First-principles data

formula & space group & theory & result & observed \\
\hline
Be$_{3}$SiS$_{5}$ & P6$_{3}$mc & r²SCAN & crystallographic density D$_{x}$ 1.82 g cm⁻³; decomposition energy (negative if stable) 236 meV atom⁻¹; cohesion energy 4.26 eV/atom & - \\
Sr$_{2}$Mn$_{2}$Co$_{4}$Ni$_{4}$Be$_{3}$Si$_{3}$As$_{4}$ & I4/mmm & r²SCAN & crystallographic density D$_{x}$ 6.25 g cm⁻³; decomposition energy (negative if stable) 30 meV atom⁻¹; cohesion energy 4.46 eV/atom; density of states at the Fermi level 0.35 per eV per atom & - \\
Sr$_{2}$Cu(PO$_{4}$)$_{2}$ & C2/m & r2SCAN+U & crystallographic density D$_{x}$ 3.85 g cm⁻³; decomposition energy (negative if stable) -9 meV atom⁻¹ & - \\
As2Te3 & Ia-3 & r2SCAN+D4 & crystallographic density D$_{x}$ 5.68 g cm⁻³; decomposition energy (negative if stable) 94 meV atom⁻¹ & As2Te3 (monoclinic, C2/m): density 6 g/cm³ (single crystal, 293 K) \\
strontium yttrium bismuth selenide SrY$_{2}$BiSe$_{6}$ & Pc & r²SCAN & crystallographic density D$_{x}$ 5.58 g cm⁻³; decomposition energy (negative if stable) 13 meV atom⁻¹; cohesion energy 4.43 eV/atom & - \\
intermetallic LaMn$_{2}$SnBi$_{5}$ & P2$_{1}$/m & r2SCAN+rVV10 & crystallographic density D$_{x}$ 9.11 g cm⁻³; decomposition energy (negative if stable) 39 meV atom⁻¹; cohesion energy 3.33 eV/atom; density of states at the Fermi level 0.43 per eV per atom & - \\
yttrium copper hafnium oxide Y$_{2}$CuHfO$_{6}$ & C2/c & r²SCAN & crystallographic density D$_{x}$ 6.93 g cm⁻³; cohesion energy 6.75 eV/atom & - \\
manganese fluoride MnF$_{2}$ & P$\bar{6}$m2 & r2SCAN+U & crystallographic density D$_{x}$ 3.33 g cm⁻³ & MnF2 (P42/mnm): density 3.98 g/cm³ (single crystal) \\
In$_{2}$WO$_{5}$(O$_{2}$) & P4/nmm & r2SCAN+rVV10 & crystallographic density D$_{x}$ 7.87 g cm⁻³; decomposition energy (negative if stable) 349 meV atom⁻¹; cohesion energy 4.92 eV/atom; density of states at the Fermi level 0.12 per eV per atom & - \\
palladium tin germanide PdSnGe & Cmce & r²SCAN & crystallographic density D$_{x}$ 8.42 g cm⁻³; density of states at the Fermi level 0.36 per eV per atom & - \\
manganese iron germanide MnFeGe$_{2}$ & Cmmm & r²SCAN & crystallographic density D$_{x}$ 7.17 g cm⁻³; decomposition energy (negative if stable) 54 meV atom⁻¹; cohesion energy 3.98 eV/atom; density of states at the Fermi level 0.40 per eV per atom & - \\
copper indium telluride CuIn$_{3}$Te$_{5}$ & C2 & r2SCAN+rVV10 & crystallographic density D$_{x}$ 5.85 g cm⁻³; decomposition energy (negative if stable) 4 meV atom⁻¹; cohesion energy 3.12 eV/atom & CuIn3Te5 (sphalerite, F-43m): density 5.94 g/cm³ (experimental, not X-ray) \\
titanium oxide Ti$_{5}$O$_{8}$ & R3 & r2SCAN+U & crystallographic density D$_{x}$ 4.19 g cm⁻³; decomposition energy (negative if stable) 28 meV atom⁻¹ & - \\
GeNbO$_{4}$ & P1 & r²SCAN & crystallographic density D$_{x}$ 4.85 g cm⁻³; decomposition energy (negative if stable) 46 meV atom⁻¹; cohesion energy 5.93 eV/atom & - \\
strontium tin oxide Sr$_{4}$SnO$_{5}$ & P2$_{1}$/c & r²SCAN & crystallographic density D$_{x}$ 5.29 g cm⁻³; decomposition energy (negative if stable) 77 meV atom⁻¹; cohesion energy 5.10 eV/atom; density of states at the Fermi level 0.04 per eV per atom & - \\
cesium copper fluoride CsCuF$_{2}$ & Pa$\bar{3}$ & r2SCAN+U & crystallographic density D$_{x}$ 3.90 g cm⁻³ & - \\
iron nickel nitride Fe$_{4}$Ni$_{4}$N & I4/mmm & r²SCAN & crystallographic density D$_{x}$ 8.15 g cm⁻³; decomposition energy (negative if stable) 78 meV atom⁻¹; cohesion energy 4.72 eV/atom; density of states at the Fermi level 0.56 per eV per atom & - \\
intermetallic Mn$_{3}$Pd & P$\bar{4}$m2 & r²SCAN & crystallographic density D$_{x}$ 7.61 g cm⁻³; cohesion energy 3.71 eV/atom; density of states at the Fermi level 0.584 per eV per atom & - \\
intermetallic MgHfAl & P3 & r²SCAN & crystallographic density D$_{x}$ 6.45 g cm⁻³; decomposition energy (negative if stable) 37 meV atom⁻¹; cohesion energy 4.17 eV/atom; density of states at the Fermi level 0.35 per eV per atom & - \\
copper indium oxide Cu$_{2}$In$_{2}$O$_{5}$ & P2$_{1}$2$_{1}$2 & r2SCAN+U & crystallographic density D$_{x}$ 6.72 g cm⁻³; decomposition energy (negative if stable) 16 meV atom⁻¹ & - \\
sodium manganese arsenide NaMnAs & P4/nmm & r²SCAN & crystallographic density D$_{x}$ 4.13 g cm⁻³; cohesion energy 3.07 eV/atom & density 4.09 g/cm³ (Cu2Sb type, measured density) \\
molybdenum manganese arsenide MoMn$_{3}$As$_{3}$ & C2/m & r2SCAN+rVV10 & crystallographic density D$_{x}$ 7.12 g cm⁻³; decomposition energy (negative if stable) 25 meV atom⁻¹; cohesion energy 4.03 eV/atom; density of states at the Fermi level 0.41 per eV per atom & - \\
titanium indium carbide TiInC & Cmcm & r²SCAN & crystallographic density D$_{x}$ 6.26 g cm⁻³; decomposition energy (negative if stable) 212 meV atom⁻¹; cohesion energy 5.34 eV/atom; density of states at the Fermi level 0.31 per eV per atom & - \\
gold hafnium titanium oxide AuHfTiO$_{5}$ & P2$_{1}$/c & r2SCAN+U & crystallographic density D$_{x}$ 8.15 g cm⁻³; decomposition energy (negative if stable) 64 meV atom⁻¹ & - \\